DFT-LDA gives hexagonal Zr₄C₂SbTe in P6̄m2 a density of states within about 0.2 eV of the Fermi energy of 0.402 states/eV per atom.
DFT (PBEsol) predicts that orthorhombic TaPd in Pmma has a density of states within about 0.2 eV of the Fermi energy of 0.945 states/eV per atom and a mean Fermi velocity ⟨v_F⟩ of 3.651 10⁵ m/s.
DFT (PBEsol) gives trigonal CoNiCuAl₃ in P3m1 (+1.6% biaxial strain in the (11-20) plane, other dimensions held) a density of states within about 0.2 eV of the Fermi energy of 0.427 states/eV per atom, a Drude ħω_p (rms average over x, y and z) of 4.882 eV, a product of resistivity and electron mean free path, averaged over directions of 11.82 10⁻¹⁶ Ω m², an E_strained − E_unstrained of 7.152 meV/atom and a mean biaxial stress (tension positive) of 5.735 GPa.
BLYP predicts that Pt2PdSi in Fmmm has a density of states within about 0.2 eV of the Fermi energy of 0.240 states/eV per atom.
PBEsol+SOC predicts that trigonal LaAl₂Ge₂ in P3̄m1 has a density of states within about 0.2 eV of the Fermi energy of 0.384 states/eV per atom.
HISS predicts that Ti5Ag3 in P-4m2 has a density of states within about 0.2 eV of the Fermi energy of 0.410 states/eV per atom, a spin polarisation in the vicinity of the Fermi level of 14.76 % and a largest atomic spin magnetic moment of 1.467 μ_B.
DFT (PBEsol) gives cubic palladium monosilicide (PdSi) in P2₁3 a density of states within about 0.2 eV of the Fermi energy of 0.345 states/eV per atom.
vdW-DF2 predicts that rhombohedral Ti₂ZnGa₃ in R3̄m has a density of states within about 0.2 eV of the Fermi energy of 0.698 states/eV per atom.